Computed values

At the DFT-HSE06 level, Sr2ZrTaO6 (Fm-3m) shows a density of states within about 0.2 eV of the Fermi level of 0.175 states/eV per atom, a shear modulus (Hill average) of 84.68 GPa, a Young's modulus (Hill average) of 220.1 GPa, an elastic constant C11 of 372.1 GPa, an elastic constant C12 of 88.69 GPa and an elastic constant C44 of 59.19 GPa. At the r2SCAN+SOC level, As₄Ca₃Cd₂ (C2/m, monoclinic) shows a density of states within about 0.2 eV of the Fermi level of 0.086 states/eV per atom. According to DFT-r2SCAN, Al₂CrCuRh₄ (P4/mmm, tetragonal) has a density of states within about 0.2 eV of the Fermi level of 0.413 states/eV per atom, a spin polarisation near the Fermi level of 45.59 % and a largest spin moment on one atom of 2.660 μB. According to DFT (LDA), CPbY₃ (Pm-3m, cubic) (-0.8% biaxial strain in the (110) plane) has a density of states within about 0.2 eV of the Fermi level of 0.465 states/eV per atom.